Cu2ZnGa2Se5 (space group Cm, No. 8); r2SCAN (remark: doubtful: the gap is so narrow that the bands may be inverted); hole effective mass mh* harmonically averaged over directions: 0.557 m0
Cd5S3Te2 (space group Imm2); r2SCAN+D3(BJ)-ATM; hole effective mass mh* harmonically averaged over directions: 0.457 m0
LiAg3Cl4 (space group I-42m, No. 121); WC; hole effective mass mh* harmonically averaged over directions: 1.354 m0
Mo5S6Se4 (space group Cm, No. 8); r2SCAN+D3(BJ)-ATM; hole effective mass mh* harmonically averaged over directions: 0.805 m0
Hf3TiS4Se4 (space group Cm), sheet, 1 layer; r2SCAN+D3(BJ); hole effective mass mh* harmonically averaged over directions: 0.198 m0
In2Ga3P4As (space group Cm, No. 8); MS-PBEl; hole effective mass mh* harmonically averaged over directions: 0.190 m0
Sn3SiGe4C8 (space group Fmm2); r2SCAN; hole effective mass mh* harmonically averaged over directions: 0.358 m0; alloy formation enthalpy from the P-4m2 parent compounds SiGeC2 and SnGeC2: 7.233 meV/atom
HfMoO4 (space group I41/amd, No. 141); r2SCAN; hole effective mass mh* harmonically averaged over directions: 2.056 m0; largest single-site spin moment (m_max): 1.447 Bohr magnetons
MgCdHgZnS4 (space group I-4); PBEsol; hole effective mass mh* harmonically averaged over directions: 0.423 m0; G_Hill: 20.46 GPa; Young's modulus (Voigt–Reuss–Hill average): 55.47 GPa; highest Γ-point phonon frequency of the simulation cell: 351.3 cm^-1; alloy formation enthalpy from the I-42m parent compounds Mg2HgZnS4 and Cd2HgZnS4: 0.159 meV/atom; Hill-averaged Poisson ratio: 0.356
KAuCl2 (space group C2/m, No. 12); GAM (remark: doubtful); hole effective mass mh* harmonically averaged over directions: 2.445 m0
MgZrRhIn (space group F-43m, No. 216); r2SCAN+SOC; hole effective mass mh* harmonically averaged over directions: 0.787 m0
CuSbSTe (space group C2/m, No. 12); r2SCAN+D3(BJ) (remark: doubtful); hole effective mass mh* harmonically averaged over directions: 0.241 m0
Sr3BeN2O (space group P4/mmm, No. 123); PBEsol; hole effective mass mh* harmonically averaged over directions: 0.683 m0; G_Hill: 36.37 GPa; Young's modulus (Voigt–Reuss–Hill average): 94.99 GPa; C11: 150.7 GPa; C12: 43.60 GPa
CdAl4Sb3AsSe (space group Pm, No. 6); r2SCAN; hole effective mass mh* harmonically averaged over directions: 0.257 m0; median ħω of optical transitions: 4.249 eV
SnGeSSe3 (space group P21/m, No. 11); r2SCAN+D3(BJ)-ATM; hole effective mass mh* harmonically averaged over directions: 0.476 m0
Al3GaS4F4 (space group P3m1, No. 156); HSE06+D3; hole effective mass mh* harmonically averaged over directions: 2.051 m0; alloy formation enthalpy from the P3m1 parent compounds GaSF and AlSF: 0.362 meV/atom
Mg3ZnAg2F10 (space group Cm); r2SCAN (remark: doubtful); hole effective mass mh* harmonically averaged over directions: 4.172 m0
YHI2 (space group R3m); HISS+SOC; hole effective mass mh* harmonically averaged over directions: 2.096 m0
Be2MgZnGe4N8 (space group Pm); r2SCAN; hole effective mass mh* harmonically averaged over directions: 0.828 m0; alloy formation enthalpy from the Ama2 parent compounds BeZnGe2N4 and BeMgGe2N4: 0.121 meV/atom
Ag6Ga4Al2Se5S7 (space group P1, No. 1); PBEsol; hole effective mass mh* harmonically averaged over directions: 0.355 m0; alloy formation enthalpy from the I-4 parent compounds Ag3Ga2AlSe6 and Ag3Ga2AlS6: 6.711 meV/atom
InGa4P4As (space group R3m, No. 160); r2SCAN; hole effective mass mh* harmonically averaged over directions: 0.220 m0
Cs2Li2CdHgSe4 (space group C222, No. 21); PBEsol; hole effective mass mh* harmonically averaged over directions: 0.409 m0; G_Hill: 14.95 GPa; Young's modulus (Voigt–Reuss–Hill average): 37.33 GPa; highest Γ-point phonon frequency of the simulation cell: 323.8 cm^-1; alloy formation enthalpy from the I-4m2 parent compounds CsLiHgSe2 and CsLiCdSe2: 0.609 meV/atom; Hill-averaged Poisson ratio: 0.249
SrBiBS4 (space group C2/m, No. 12); PBEsol; hole effective mass mh* harmonically averaged over directions: 0.579 m0
Cs5AuBr4 (space group I4/mmm, No. 139); r2SCAN+SOC; hole effective mass mh* harmonically averaged over directions: 1.035 m0
Fe3AlInSi3 (space group P-1); r2SCAN (remark: doubtful: the gap is so narrow that the bands may be inverted); hole effective mass mh* harmonically averaged over directions: 0.583 m0
Rb5K3Th2Se8 (space group P1, No. 1); r2SCAN (remark: doubtful); hole effective mass mh* harmonically averaged over directions: 1.509 m0
Ag2GaBS4 (space group I-4, No. 82); r2SCAN; hole effective mass mh* harmonically averaged over directions: 0.847 m0
K2CdSnS4 (space group C2, No. 5); LDA; hole effective mass mh* harmonically averaged over directions: 0.868 m0
CsNaMgO2 (space group C2/c, No. 15); SCAN+rVV10 (remark: doubtful); hole effective mass mh* harmonically averaged over directions: 3.585 m0
Mg2SeI2 (space group R-3m, No. 166), freestanding sheet, 2 monolayers; optB88-vdW; hole effective mass mh* harmonically averaged over directions: 0.478 m0
K2Mg2AsSb (space group P4mm, No. 99); PBEsol (remark: doubtful); hole effective mass mh* harmonically averaged over directions: 0.545 m0
Hf2PdNiSi2 (space group R3m, No. 160); LAK; hole effective mass mh* harmonically averaged over directions: 0.585 m0